YScNi2Al (space group Imm2) by r2SCAN => width of hyperbolic range 0.00 eV, mean interband ε2 from 800 to 2500 nm 34
Y6Fe2Cu (space group Immm) by r2SCAN => states at the Fermi level 0.99 per eV per atom